Computed values

At the DFT-r2SCAN level, VTiP₄O₁₄ [P1] shows an average volume per atom of 12.8 Å³/atom.